Calculated properties

Compound  Symmetry  System  Theory  Bond length r(N–Ge) in the defect centre [angstrom]
cubic yttrium(III) oxide  Ia-3, cubic  Ge–N complex (Ge(Y)–N(O)), charge +1, C1 symmetry  RPBE at r2SCAN's lattice  1.873